Formula & Symmetry & Case & Functional & Remark & top zone-centre optical mode [1/cm] \\
\hline
GaAl3As2BiSb & Cm & - & r2SCAN meta-GGA & without LO-TO splitting & 353 \\
tetragonal In$_2$ZrSi & I4/mmm, no. 139 & - & HSE06 hybrid DFT & without LO-TO splitting & 237 \\
monoclinic ZrLaBa$_2$O$_6$ & C2/m, no. 12 & at 8 GPa & r2SCAN meta-GGA & without LO-TO splitting & 729 \\
GaGeIO6 & P312 & - & SevenNet-l3i5 (machine-learned potential) & without LO-TO splitting & 616 \\
cubic Y$_3$MgN & Pm$\bar{3}$m, no. 221 & (001)-plane biaxial strain: -1.5% & GGA-PBEsol & without LO-TO splitting & 381 \\
RbScTe2 & R-3m & -1% uniaxial strain along [1-100] & GGA-PBEsol & without LO-TO splitting & 236 \\
monoclinic NbLaBa$_2$O$_6$ & C2/m, no. 12 & under uniaxial strain of +1% in the [010] direction & GGA-PBEsol & without LO-TO splitting & 749 \\
tetragonal ordered Sn$_{0.5}$Ge$_{0.5}$O$_2$ & I$\bar{4}$m2, no. 119 & - & r2SCAN meta-GGA & without LO-TO splitting & 818 \\